Simulation summary

* anatase (TiO<sub>2</sub>), Mn substitutional on Ti (Mn<sub>Ti</sub>), charge +1, spin 2, about Cs symmetry, nucleus: O with 1 Mn at 1.88 Å and 2 Ti at 1.95 Å, 1.88 Å from the atom with the most spin: PBEsol on HSE06 geometries (remark: a lower, rearranged state exists; a state with opposed spins is lower; the ground state is unsure; not a gapped ground state in this method) isotropic part of the ¹⁷O hyperfine tensor 0.20 MHz, anisotropic ¹⁷O hyperfine coupling constant b (A∥ = a + 2b) 2.00 MHz, e²qQ/h for ¹⁷O 2.36 MHz, local spin population from Voronoi analysis 0.029 electrons
* amorphous In-Ga-Zn oxide (In:Ga:Zn = 1:2:1), O atom (neighbours Ga at 1.84 Å (which has 4 O), In at 2.02 Å (4 O), In at 2.32 Å (6 O)), defect-free, quenched sample 6, 1 eV broadening, energy scale calibrated to ZnO's measured peak: r2SCAN with a full core hole (remark: such values missed their lab check; a learned potential made the glass) energy of the 5th of 5 peaks in the oxygen K-edge X-ray absorption spectrum 543.6 eV
* amorphous multicomponent oxide with In, Ga and Zn cations in a mole ratio of 1:3:2, O atom (bonded to 1 In and 2 Ga; to 1 In, 1 Ga and 1 Zn without the defect; 3.33 Å from the defect) at an O vacancy (charge +2; the missing O was bonded to 1 In, 2 Ga and 1 Zn; nearest metals In at 2.0 Å, Ga at 2.3 Å, Zn at 2.4 Å, Ga at 2.4 Å and In at 2.7 Å): r2SCAN (remark: not checked against measurements; a learned potential made the glass; includes a lasting rearrangement of the glass; without the cell's charged background, about 0.2 eV higher per unit of positive charge; with the core hole its sign may differ) initial-state O 1s core-level binding energy shift relative to the O average in the defect-free film -0.31 eV, initial-state O 1s core-level binding energy shift relative to the same atom in the defect-free structure -0.08 eV
* silicon vacancy (V_Si) near the interface of SiO<sub>2</sub> with (110)-oriented Si<sub>0.75</sub>Ge<sub>0.25</sub> coherently strained to silicon, in the Si<sub>0.75</sub>Ge<sub>0.25</sub>, 8.7 Å away from interface 1, site bonded to 3 germanium and 1 silicon atoms: HSE06 (remark: one site in one model) net spin magnetic moment in charge state -3 1 Bohr magnetons, d<sub>min</sub>(Si-Ge) across the vacancy, q = -3 2.98 Å, largest local magnetic moment by Hirshfeld analysis, on Si, charge state -3 0.27 Bohr magnetons
* W<sub>2</sub>N in I4<sub>1</sub>/amd, interstitial Co diffusion: PBEsol on r2SCAN geometries (remark: not checked against measurements; the host's order may not be its lowest; a lower, disordered structure isn't counted) migration energy for three-dimensional diffusion 2.18 eV, formation energy of the highest transition state for Co migration, referenced to bulk Co 5.22 eV
* baddeleyite (ZrO<sub>2</sub>), N–Mg complex (N<sub>O</sub>–Mg<sub>Zr</sub>), charge +3, at a 3-fold site of O, C1 symmetry, local vibrational mode: the 3rd highest of 3: PBEsol at r2SCAN's lattice (remark: its lab check passed, but had no case like this) wave number within the harmonic approximation 837 cm-1
* α-cristobalite SiO<sub>2</sub>(101) with 4.9 NH<sub>2</sub> per 100 Å², etch step (*O)3Si(NH2) + HF(g) → (*O)3SiF + NH3(g) (HF replacing NH2), simulation box with 1.63 nm² in-plane area: r2SCAN+rVV10 (remark: this method missed its lab check on barriers; the surface is metastable, as it has a lower form) E(TS) − E(adsorbed reactants) 0.91 eV, ΔE<sub>TS</sub> vs. isolated reactants 0.22 eV, E<sub>a</sub>,rev (from adsorbed products) 1.30 eV
* tetragonal (P4mm) KNbO<sub>3</sub>(001) sandwiched between short-circuited V(001) electrodes, 17 cation planes thick, ending in KO, bcc V strained to fit the film, started as one domain, polarity named as it started, at the interface that the polarization points away from: r2SCAN+rVV10 (remark: not checked against measurements; the electrode is strained by up to 5.8%; the film split into two opposed domains, so its polarization and field are only means) interfacial O–V contact density (O in the film, V in the electrode) 6.3 per nm², shortest contact distance between film O and electrode V atoms 1.76 Å, mean separation of film O and electrode V atoms in contact across the interface 1.76 Å, interfacial K–V contact density (K in the film, V in the electrode) 31.7 per nm², shortest contact distance between film K and electrode V atoms 2.74 Å, mean separation of film K and electrode V atoms in contact across the interface 3.39 Å
* a-GaZnO (Ga:Zn = 2:1), O atom (neighbours Ga at 1.83 Å (which has 4 O), Ga at 1.84 Å (4 O), Zn at 2.02 Å (4 O)), defect-free, melt-quenched sample 7, broadened by 1 eV, energy scale aligned to the experimental peak of ZnO: r2SCAN with a full core hole (remark: not checked against measurements; a learned potential made the glass) peak photoabsorption cross section in the single-peaked O K-edge spectrum 1.23 Mb
* (111) facet of CdF<sub>2</sub>, reaction Cd(CO)2* + 2 F* → Cd vacancy + CdF2(CO)2(g) at a top Cd atom (originally bonded to 7 F), periodic surface cell, 1.50 nm² in area: RPBE//r2SCAN+rVV10 (remark: not checked against measurements; a state may be metastable) ΔE<sub>des</sub> of the etch product 0.30 eV
* the reaction cyclo[CCH2CHCHCCH2CHCH]* → cyclo[CCH2CHCHCCHCHCH]* + H* on Rh(100): harmonic transition-state theory on RPBE//rev-vdW-DF2 log₁₀ of the forward rate constant k<sub>f</sub> (s⁻¹) at 200 °C 7.8, log₁₀ of the forward rate constant k<sub>f</sub> (s⁻¹) at 300 °C 8.7, log₁₀ of the forward rate constant k<sub>f</sub> (s⁻¹) at 400 °C 9.4, log10 of the reverse rate coefficient in s⁻¹ per surface site at 300 °C, for unit coverages of the reacting species 7.0
* (111) face of bare silver, ordered monolayer of the alcohol C8H18O (R-OH → RO* + ½ H2, R = octyl), grafting density 5.56 molecules/nm², 2 per simulation cell: r2SCAN+rVV10 on rev-vdW-DF2 geometries (remark: not checked against measurements) monolayer formation energy per molecule from the uncoated substrate and the vapor (negative values favorable) -0.52 eV, surface work function prior to functionalisation 4.53 eV
* interstitial H near the interface of monoclinic ZrO2(001) on amorphous SiO2, 6.8 Å into the amorphous SiO2 from interface 2, bonded to 1 O at charge +1, bonded to 1 Si at charge -1, Fermi level at the VBM of monoclinic ZrO2, against H2 molecules: r2SCAN (remark: one site in one model; not checked against measurements) ΔE<sub>f</sub>, charge state 0 2.28 eV, ΔE<sub>f</sub>, charge state -1 5.23 eV
* ferroelectric orthorhombic HfO<sub>2</sub>, C substitutional on O (C<sub>O</sub>), 3-fold Hf-coordinated O site, mean distance 2.10 Å, total magnetic moment 1 μB for q = +1 and 0 μB for q = 0, metastable configuration for q = +1: DD-r2SCAN (remark: such barriers missed their lab check, and real ones can be far lower) classical barrier to electron trapping by the defect in charge state +1, from configuration-coordinate curves 1.44 eV, Marcus electron-capture barrier, q = +1 1.03 eV, Marcus barrier for hole capture in charge state 0 1.16 eV
* the reaction Ru(Me-amd)2(CO)2* → Ru(CH3NC(CH3)NCH2)(Me-amd)(CO)2* + H* on Ru(10-15) precovered with 5.9 Al per nm², 1.69 nm² cell, Me-amd: N,N'-dimethylacetamidinate: harmonic transition-state theory on RPBE//rev-vdW-DF2 (remark: may be too fast, as any rise to the separated fragments isn't counted) log₁₀ of the forward rate constant k<sub>f</sub> (s⁻¹) at 200 °C 6.5, log₁₀ of the forward rate constant k<sub>f</sub> (s⁻¹) at 300 °C 7.8, log₁₀ of the forward rate constant k<sub>f</sub> (s⁻¹) at 400 °C 8.7, base-10 logarithm of the reactive sticking coefficient at 300 °C -8.5
* bare Re(0001), ordered monolayer of the phosphonic acid C10H6F17O3P (R-PO(OH)2 → RPO3H* + ½ H2, R = 1H,1H,2H,2H-perfluorodecyl), 2.54 molecules per nm², 1 per cell: rev-vdW-DF2 (remark: not checked against measurements) monolayer formation energy per molecule from the uncoated substrate and the vapor (negative values favorable) -2.65 eV, SAM formation energy per area vs the unfunctionalized surface and gas-phase precursor (favorable when negative) -6.7 eV/nm², surface work function prior to functionalisation 5.28 eV
* bare (110) face of RuAl, F atom (bonded to Al and Ru of the surface) of reacted SF4 (split into FS (on Ru), F (on Al) and 2 × F (on Al and Ru)), adsorbate coverage of 1.00 per nm²: r2SCAN ΔSCF on r2SCAN+rVV10 geometries (remark: not checked against measurements; other products may be lower) ΔE<sub>B</sub>(F 1s) + Φ(adsorbate-free surface), relative to the average over 4 F bonded to S in gaseous SF<sub>4</sub> -5.03 eV, initial-state part of the F 1s shift (relative to F bonded to S in gaseous SF4, a mean over 4 such atoms, after adding the adsorbate-free surface's work function) -1.58 eV, final-state (screening) part of the F 1s shift (relative to F bonded to S in gaseous SF4, a mean over 4 such atoms, after adding the adsorbate-free surface's work function) -3.45 eV
* AbC BcA stacking configuration of the parallel MgCl<sub>2</sub>-on-ZrS<sub>2</sub> bilayer, site letters run upward, cations lowercase and anions uppercase, layers constrained to equal in-plane lattice constants: HSE06-D3(BJ) on r2SCAN+rVV10 geometries (remark: not checked against measurements; sensitive to the layer spacing, which this method didn't relax) total energy relative to the AbC AbC-stacked bilayer 11.34 meV per unit cell
* beta-Si<sub>3</sub>N<sub>4</sub> in P6<sub>3</sub>/m, H–Ge complex (H<sub>i</sub>–Ge<sub>Si</sub>), net spin moment: 1 μB for charge -2, 0 μB for charge -3, metastable defect configuration for charge -2: HSE06 (remark: it has rearranged away from the named sites; one charge is never the lowest (negative U); the pair isn't bound at some charges) ΔQ in the one-dimensional configuration coordinate diagram (-2/-3) 3.52 amu^½ Å, largest single-atom relaxation between charge states -2 and -3 0.54 Å
* InGaZnO<sub>4</sub> (amorphous, surface OH: 6.9 nm⁻²), band of the Si-O stretch of O bonded to Ga and Si (mixed with the Si-O stretch of OH bonded to Si; one mode per cell) at the reacting site after the step O-Si(SiCl3)Cl2* + H2O → O-Si(SiCl3)Cl(OH)* + HCl (earlier: Si2Cl6 binds at O-H and loses Cl as HCl; SiCl3 = trichlorosilyl), computational cell 1.2 nm² in area: PBEsol (remark: not checked against measurements; one small patch, and a learned potential made the glass; another conformer than in r2SCAN+rVV10; the product may have lower forms; rough, from few k-points) in-plane IR intensity per cell (x + y) 360 km/mol
* the reaction IrCl(CO)3* → IrCl(CO)2* + CO* on Ir(111) precovered with 5.8 CH3 per nm², 1.03 nm² cell: RPBE//rev-vdW-DF2 (remark: an adsorbed state may be short-lived; the saddle has no imaginary mode on a rigid slab; the layer rearranges into a higher form than its reference, and a lower one may exist; the reactant is unbound in this method, so this means little) forward activation barrier from the adsorbed reactant 0.35 eV
* zincblende InP, P–Be complex (P<sub>In</sub>–Be<sub>In</sub>), global-minimum configuration found for each charge state: DD-r2SCAN lowest eigenvalue of the elastic dipole tensor in charge state +1, with the Fermi level at the VBM (positive for lattice expansion) -17.5 eV, median eigenvalue of P<sub>ij</sub> for q = +1 and E<sub>F</sub> = E<sub>v</sub> (positive = lattice expansion) -17.3 eV, maximum eigenvalue of the elastic dipole tensor P<sub>ij</sub> for q = +1 and E<sub>F</sub> = E<sub>VBM</sub> (positive = expansive) -15.9 eV
* an N dangling bond (backed by two Si) with added H near the interface of Si3N4 on the polar faces of GaN, 2.7 Å into the amorphous Si3N4 from interface 1, the Ga face, (0001), of GaN against Si3N4: HSE06 (remark: one site in one model; a lower structure may be missing; not checked against measurements) ΔE<sub>rxn</sub> for passivation at E<sub>F</sub> = (E<sub>C</sub> + E<sub>V</sub>)/2 of GaN (molecular H<sub>2</sub> reservoir, negative = exothermic) -2.17 eV
* a-GaZnO (Ga:Zn = 1:1), O atom (bonded to 2 Ga and 1 Zn; 3.17 Å from the defect) at an O vacancy holding one H (charge -1; as H on metal; the missing O was bonded to 2 Ga and 1 Zn; nearest metals Ga at 1.2 Å, Ga at 1.7 Å, Zn at 2.7 Å, Ga at 3.5 Å and Zn at 3.6 Å): LAK on r2SCAN geometries (remark: such values missed their lab check; a learned potential made the glass; metals trap two of the electrons) ¹⁷O NMR quadrupolar coupling parameter C_Q 4.75 MHz